| formula | functional | result |
|---|---|---|
| oxygen on a monolayer of Co on Cu(111) at +3% strain | r2SCAN (VASP) | O adsorption energy at 1/4 ML -3.40 eV; O adsorption energy from 1/4 to 1/2 ML -2.21 eV; O adsorption energy from 1/2 to 1 ML -2.15 eV; change in work function at 1/4 ML -0.01 eV |
| adsorbed oxygen on a single-layer Ti skin on Re(0001) | HSE06 (VASP) | O adsorption energy at 1/4 ML -7.00 eV |